Simulation summary

With r²SCAN, we obtain for As substituting for O in TiO2-II (space group Pbcn) (1 in 32) (remark: doubtful: a label or description may not fit the structure that was computed) a ⟨d⟩ from the doped site to its 3 NNs of 2.253 Å.
Calculations on cadmium replacing antimony in a sheet of Cu2Sb2S5 (on 1 of 8 sublattice sites) with r²SCAN yield a ⟨d⟩ from the doped site to its 3 NNs of 2.449 Å.
With HSE, we obtain for gallium replacing boron in CsB2TaO6 (space group #31) (25% Ga substitution) a ⟨d⟩ from the doped site to its 3 NNs of 1.890 Å and a volume change per atom of -3.407 %.
Calculations on Pb substituting for Sb in Bi2Sb2S3 (space group R-3m) (1 in 8) with r2SCAN+D3(BJ) (remark: doubtful: the k-mesh, or the interpolation on it, may be too coarse) yield a ⟨d⟩ from the doped site to its 3 NNs of 2.983 Å.
Calculations on hydrogen replacing oxygen in stishovite (SiO2) (25% H substitution) with r²SCAN (remark: doubtful: the result may have an error that comes from the set-up or the analysis) yield a ⟨d⟩ from the doped site to its 3 NNs of 1.851 Å.
With r²SCAN, we obtain for indium replacing aluminum (3-fold site) in IrAl3 (space group #194) (1.85% In substitution) (remark: doubtful: the cells may differ in a second way, such as a distortion that only some of them made, so their differences needn't come from the stated change) a ⟨d⟩ from the doped site to its 3 NNs of 2.684 Å.
With GGA-PBEsol, we obtain for nickel replacing silicon (next to 3 Fe) in Zr3FeSi3 (space group #12) (on 1 of 18 sublattice sites) (remark: doubtful: the result may have an error that comes from the set-up or the analysis) a ⟨d⟩ from the doped site to its 3 NNs of 2.294 Å.
Calculations on chlorine replacing oxygen (next to 1 Ca and 2 Sn) in K2CaSnO4 (space group #10) (on 1 of 16 sublattice sites) with r²SCAN (remark: doubtful: the result may have an error that comes from the set-up or the analysis) yield a ⟨d⟩ from the doped site to its 3 NNs of 2.725 Å.
With r²SCAN, we obtain for bromine replacing tellurium (site 2 of 2) in KZrTe2 (space group #160) (on 1 of 14 sublattice sites) (remark: doubtful: the cells may differ in a second way, such as a distortion that only some of them made, so their differences needn't come from the stated change) a ⟨d⟩ from the doped site to its 3 NNs of 3.208 Å.
Calculations on antimony replacing sulfur (next to 3 Nb) in a sheet of NiNb2S4Se2 (on 1 of 12 sublattice sites) with r²SCAN (remark: doubtful: the result may have an error that comes from the set-up or the analysis) yield a ⟨d⟩ from the doped site to its 3 NNs of 2.893 Å.
Calculations on tin replacing germanium (site 2 of 7) in Y4Ge7 (space group #4) (on 1 of 28 sublattice sites) with r²SCAN (remark: doubtful: the cells may differ in a second way, such as a distortion that only some of them made, so their differences needn't come from the stated change) yield a ⟨d⟩ from the doped site to its 3 NNs of 2.826 Å and a volume change per atom of 1.003 %.
Calculations on bromine replacing selenium (site 2 of 6) in In5Ga3Se6S2 (space group #156) (16.7% Br substitution) with r2SCAN+D3(BJ) yield a ⟨d⟩ from the doped site to its 3 NNs of 2.786 Å and a volume change per atom of -0.140 %.
Calculations on antimony replacing tellurium in a sheet of Te2As2Se (on 1 of 24 sublattice sites) with r²SCAN yield a ⟨d⟩ from the doped site to its 3 NNs of 2.710 Å.
With r2SCAN+D3(BJ), we obtain for phosphorus replacing tellurium (site 2 of 3) in 1T'-TaTe2 (on 1 of 18 sublattice sites) a ⟨d⟩ from the doped site to its 3 NNs of 2.500 Å.
Calculations on tin replacing carbon in MnCO3 (space group #13) (on 1 of 6 sublattice sites) with r²SCAN (remark: not the ground state) yield a ⟨d⟩ from the doped site to its 3 NNs of 1.947 Å and a volume change per atom of 4.827 %.
Calculations on N substituting for S (site 2 of 5) in Hf2TaS5Te (space group P1) (1 in 20) with r2SCAN+D3(BJ) yield a ⟨d⟩ from the doped site to its 3 NNs of 2.028 Å.